First-principles data

Task: estimate the r²SCAN+rVV10 result for C6H10Cl4N4Pt in P-1 (at 2 GPa).
Answer: mean electron effective mass 2.64 electron masses

Task: estimate the DFT (PBEsol) result for CoPd3 in P4/nmm.
Answer: theoretical band gap 0.00 eV

Task: estimate the HSE06+BSE result for CdF6Hf in R-3.
Answer: binding energy of the lowest direct exciton 2.322 eV, energy of the lowest bright exciton 6.759 eV and refractive index at 589 nm with excitons 1.507

Q: What does DFT (PBEsol) give for Al4As4InSb in R3m?
A: The hole mass (harmonic mean over directions) is 0.218 m_e.

Task: estimate the SCAN result for a sheet of C3NH5Br (remark: doubtful).
Answer: hole mass (harmonic mean over directions) 4.725 m_e

Task: estimate the SevenNet-l3i5 (machine-learned potential) result for AgCaNSr in Cmcm.
Answer: bulk modulus 40 GPa

Task: estimate the DFT (r2SCAN) result for BiCu2O2Se2Y in Cmm2 (at 5 GPa).
Answer: theoretical smallest direct gap 1.654 eV

Task: estimate the MACE-MPA-0 (machine-learned potential) result for Ag5Sc2 in I4/mmm.
Answer: volume 19.7 Å³ per atom

Task: estimate the SCAN result for BCoCu2Mg in P4/mmm.
Answer: theoretical band gap 0.00 eV

Q: What does B3PW91 give for BaAl2ZrO6 in R32?
A: The theoretical band gap is 4.91 eV.

Q: What does DFT (r2SCAN) give for HfNbCSi in P-3m1?
A: The volume is 14.7 Å³ per atom.

Q: What does DFT (r2SCAN) give for hcp Pt (remark: doubtful)?
A: The mean Fermi velocity is 3.856 10⁵ m/s.

Q: What does mBJ give for LaSiO in R-3m?
A: The hole mass (harmonic mean over directions) is 1.762 m_e and the median energy of the optical transitions is 3.973 eV.

Q: What does SG4 give for Cd2O4Sn in Fddd?
A: The hole mass (harmonic mean over directions) is 2.716 m_e, the shear modulus (Hill average) is 21.23 GPa, the Young's modulus (Hill average) is 59.28 GPa, the Poisson's ratio (Hill average) is 0.396 and the longitudinal speed of sound in a polycrystal is 4.300 km/s.

Task: estimate the PET-OMat-S+D3(BJ) (machine-learned potential) result for AlAsCsH in P3m1 (+2.4% biaxial strain in the (0001) plane, other dimensions held).
Answer: energy relative to the unstrained cell 7.998 meV/atom and mean in-plane stress, positive in tension 2.050 GPa

Q: What does SOGGA give for AgCu4Rh3 in Cm?
A: The density of states within about 0.2 eV of the Fermi level is 1.179 states/eV per atom.